In4PAs3 in Cmm2, +2.4% biaxial strain in the (100) plane by PBE -> E_strained − E_unstrained 9.817 meV/atom, mean in-plane normal stress in the tension-positive convention 2.280 GPa